First-principles data

## H interstitial in an amorphous In-Zn mixed oxide (In:Zn = 1:5 by moles of metal), 150-atom cell, configuration 1, Fermi energy at the conduction band edge, ½H2 reference
HSE06 results
remark: a learned potential made the glass; the activation energy is too high, to judge by measurements
ΔE_f(min) + ΔE_m(long-range) for charge state +1: 0.13 eV

## an O vacancy in amorphous In-Ga-Zn oxide (In:Ga:Zn = 1:3:6), 154-atom sample no. 4, Fermi level at the conduction band minimum, against ½O2
HSE06 results
remark: a learned potential made the glass; not checked against measurements; corrected for the glass's own relaxation
ΔE_f(min) + ΔE_m(long-range) for charge state +2: 3.88 eV

## interstitial hydrogen in amorphous indium gallium zinc oxide (In:Ga:Zn = 2:1:2), 161-atom cell, configuration 2, Fermi energy at the conduction band edge, ½H2 reference
r²SCAN results
remark: a learned potential made the glass; the activation energy is too high, to judge by measurements
ΔE_f(min) + ΔE_m(long-range) for charge state +1: 0.01 eV

## hydrogen interstitial in a-In2O3, 180-atom cell, configuration 6, Fermi energy at the conduction band edge, ½H2 reference
DD-PBE0 results
remark: a learned potential made the glass; the activation energy is too high, to judge by measurements
ΔE_f(min) + ΔE_m(long-range) for charge state +1: 0.04 eV

## interstitial hydrogen in amorphous indium gallium zinc oxide (In:Ga:Zn = 1:2:1), 171-atom cell, configuration 1, Fermi energy at the conduction band edge, ½H2 reference
HISS results
remark: a learned potential made the glass; the activation energy is too high, to judge by measurements
ΔE_f(min) + ΔE_m(long-range) for charge state +1: 0.86 eV

## hydrogen interstitial in a-Ga2O3, 180-atom cell, configuration 3, Fermi energy at the conduction band edge, ½H2 reference
HISS results
remark: a learned potential made the glass; the activation energy is too high, to judge by measurements
ΔE_f(min) + ΔE_m(long-range) for charge state +1: 1.48 eV

## hydrogen interstitial in a-InGaZnO4, 168-atom cell, configuration 3, Fermi energy at the conduction band edge, ½H2 reference
HSE06 (relaxed in HSE06) results
remark: a learned potential made the glass; the activation energy is too high, to judge by measurements
ΔE_f(min) + ΔE_m(long-range) for charge state +1: 0.34 eV

## an O vacancy in amorphous In-Zn oxide (In:Zn = 1:3), mean over samples, Fermi level at the conduction band minimum, against ½O2
HSE06 (relaxed in HSE06) results
remark: a learned potential made the glass; not checked against measurements
ΔE_f(min) + ΔE_m(long-range) for charge state +2: 3.10 eV

## interstitial hydrogen in amorphous indium gallium zinc oxide (In:Ga:Zn = 1:3:2), 168-atom cell, configuration 3, Fermi energy at the conduction band edge, ½H2 reference
DD-PBE0 results
remark: a learned potential made the glass; the activation energy is too high, to judge by measurements
ΔE_f(min) + ΔE_m(long-range) for charge state +1: 1.31 eV

## interstitial hydrogen in amorphous indium gallium zinc oxide (In:Ga:Zn = 3:1:1), 168-atom cell, configuration 2, Fermi energy at the conduction band edge, ½H2 reference
HISS results
remark: a learned potential made the glass; the activation energy is too high, to judge by measurements; the highest saddle's energy is only estimated
ΔE_f(min) + ΔE_m(long-range) for charge state +1: 0.52 eV

## interstitial hydrogen in amorphous indium gallium zinc oxide (In:Ga:Zn = 2:1:1), 171-atom cell, configuration 7, Fermi energy at the conduction band edge, ½H2 reference
r²SCAN results
remark: a learned potential made the glass; the activation energy is too high, to judge by measurements
ΔE_f(min) + ΔE_m(long-range) for charge state +1: -0.18 eV

## V_O in a-In-Ga-Zn-O (In:Ga:Zn = 3:2:1), 174-atom cell, configuration 2, Fermi energy at the conduction band edge, ½O2 reference
HSE06 (relaxed in HSE06) results
remark: a learned potential made the glass; not checked against measurements; the highest saddle's energy is only estimated; corrected for the glass's own relaxation
ΔE_f(min) + ΔE_m(long-range) for charge state +2: 3.12 eV

## oxygen vacancy in amorphous In–Ga–O (In:Ga = 1:2), 180-atom cell, configuration 7, Fermi energy at the conduction band edge, ½O2 reference
HSE06 results
remark: a learned potential made the glass; not checked against measurements
ΔE_f(min) + ΔE_m(long-range) for charge state +2: 4.07 eV

## interstitial hydrogen in amorphous indium gallium zinc oxide (In:Ga:Zn = 5:1:6), 162-atom cell, configuration 1, Fermi energy at the conduction band edge, ½H2 reference
HSE06 (relaxed in HSE06) results
remark: a learned potential made the glass; the activation energy is too high, to judge by measurements
ΔE_f(min) + ΔE_m(long-range) for charge state +1: -0.05 eV

## V_O in a-In-Ga-Zn-O (In:Ga:Zn = 1:4:1), 174-atom cell, configuration 8, Fermi energy at the conduction band edge, ½O2 reference
HSE06 (relaxed in HSE06) results
remark: a learned potential made the glass; not checked against measurements
ΔE_f(min) + ΔE_m(long-range) for charge state +2: 4.26 eV

## interstitial hydrogen in amorphous indium gallium zinc oxide (In:Ga:Zn = 2:2:1), mean over samples, Fermi level at the conduction band minimum, against ½H2
r²SCAN results
remark: a learned potential made the glass; the activation energy is too high, to judge by measurements
ΔE_f(min) + ΔE_m(long-range) for charge state +1: 0.08 eV

## interstitial hydrogen in amorphous indium gallium zinc oxide (In:Ga:Zn = 3:1:2), 168-atom cell, configuration 5, Fermi energy at the conduction band edge, ½H2 reference
DD-PBE0 results
remark: a learned potential made the glass; the activation energy is too high, to judge by measurements; the highest saddle's energy is only estimated
ΔE_f(min) + ΔE_m(long-range) for charge state +1: 0.44 eV

## interstitial H in amorphous Ga-Zn oxide (Ga:Zn = 5:1), 174-atom sample no. 7, Fermi level at the conduction band minimum, against ½H2
HISS results
remark: a learned potential made the glass; the activation energy is too high, to judge by measurements
ΔE_f(min) + ΔE_m(long-range) for charge state +1: 1.46 eV

## H interstitial in an amorphous In-Zn mixed oxide (In:Zn = 1:1 by moles of metal), 162-atom cell, configuration 2, Fermi energy at the conduction band edge, ½H2 reference
HSE06 results
remark: a learned potential made the glass; the activation energy is too high, to judge by measurements
ΔE_f(min) + ΔE_m(long-range) for charge state +1: -0.14 eV

## V_O in a-In-Ga-Zn-O (In:Ga:Zn = 4:2:3), 168-atom cell, configuration 5, Fermi energy at the conduction band edge, ½O2 reference
DD-PBE0 results
remark: a learned potential made the glass; not checked against measurements
ΔE_f(min) + ΔE_m(long-range) for charge state +2: 4.28 eV

## interstitial H in amorphous In-Ga-Zn oxide (In:Ga:Zn = 1:1:4), 156-atom sample no. 6, Fermi level at the conduction band minimum, against ½H2
r²SCAN results
remark: a learned potential made the glass; the activation energy is too high, to judge by measurements
ΔE_f(min) + ΔE_m(long-range) for charge state +1: 0.01 eV

## an O vacancy in amorphous In-Zn oxide (In:Zn = 2:1), 168-atom sample no. 4, Fermi level at the conduction band minimum, against ½O2
r²SCAN results
remark: a learned potential made the glass; not checked against measurements
ΔE_f(min) + ΔE_m(long-range) for charge state +2: 2.24 eV

## V_O in a-In-Ga-Zn-O (In:Ga:Zn = 4:1:1), 174-atom cell, configuration 4, Fermi energy at the conduction band edge, ½O2 reference
DD-PBE0 results
remark: a learned potential made the glass; not checked against measurements; corrected for the glass's own relaxation
ΔE_f(min) + ΔE_m(long-range) for charge state +2: 3.23 eV

## interstitial hydrogen in amorphous indium gallium zinc oxide (In:Ga:Zn = 2:1:3), 162-atom cell, configuration 7, Fermi energy at the conduction band edge, ½H2 reference
r²SCAN results
remark: a learned potential made the glass; the activation energy is too high, to judge by measurements
ΔE_f(min) + ΔE_m(long-range) for charge state +1: 0.06 eV

## oxygen vacancy in amorphous Ga–Zn–O (Ga:Zn = 1:2), 156-atom cell, configuration 4, Fermi energy at the conduction band edge, ½O2 reference
HSE06 (relaxed in HSE06) results
remark: a learned potential made the glass; not checked against measurements
ΔE_f(min) + ΔE_m(long-range) for charge state +2: 4.85 eV

## oxygen vacancy in amorphous In–Zn–O (In:Zn = 5:1), 174-atom cell, configuration 3, Fermi energy at the conduction band edge, ½O2 reference
HSE06 (relaxed in HSE06) results
remark: a learned potential made the glass; not checked against measurements; corrected for the glass's own relaxation
ΔE_f(min) + ΔE_m(long-range) for charge state +2: 2.40 eV

## H interstitial in an amorphous In-Ga mixed oxide (In:Ga = 3:1 by moles of metal), 180-atom cell, configuration 5, Fermi energy at the conduction band edge, ½H2 reference
r²SCAN results
remark: a learned potential made the glass; the activation energy is too high, to judge by measurements
ΔE_f(min) + ΔE_m(long-range) for charge state +1: 0.03 eV

## oxygen vacancy in amorphous Ga–Zn–O (Ga:Zn = 1:1), 162-atom cell, configuration 1, Fermi energy at the conduction band edge, ½O2 reference
HSE06 (relaxed in HSE06) results
remark: a learned potential made the glass; not checked against measurements
ΔE_f(min) + ΔE_m(long-range) for charge state +2: 4.87 eV

## interstitial hydrogen in amorphous indium gallium zinc oxide (In:Ga:Zn = 2:3:1), 174-atom cell, configuration 5, Fermi energy at the conduction band edge, ½H2 reference
DD-PBE0 results
remark: a learned potential made the glass; the activation energy is too high, to judge by measurements
ΔE_f(min) + ΔE_m(long-range) for charge state +1: 0.88 eV

## V_O in a-In-Ga-Zn-O (In:Ga:Zn = 10:1:1), 177-atom cell, configuration 4, Fermi energy at the conduction band edge, ½O2 reference
DD-PBE0 results
remark: a learned potential made the glass; not checked against measurements; a lower path may be missing
ΔE_f(min) + ΔE_m(long-range) for charge state +2: 2.91 eV

## oxygen vacancy in amorphous Ga–Zn–O (Ga:Zn = 2:1), 168-atom cell, configuration 2, Fermi energy at the conduction band edge, ½O2 reference
HISS results
remark: a learned potential made the glass; not checked against measurements
ΔE_f(min) + ΔE_m(long-range) for charge state +2: 6.40 eV